| formula | space group | case | theory | result |
|---|---|---|---|---|
| CuNbF8 | P2/c | (010) surface | HSE06, with the vacuum from r²SCAN+rVV10 | HSE06 ionisation potential (IP) 11.80 eV; electron affinity χ of the lowest-energy surface calculated with HSE06 8.07 eV |
| AlMoSi | No. 153 | (112̄2) slab | DFT-r2SCAN | surface formation energy 2.34 J m⁻² |